Simulation summary

ωB97M-V/SMD//B3LYP-D4 with no outer waters gives [RuF(H2O)5]²⁺ dissolved in water (six-coordinate octahedral, total spin 1/2) a Ru–F Wiberg bond index of 0.55, a Ru–Ow Wiberg bond index (min) of 0.33 and a max. WBI(Ru–OH2) of 0.39.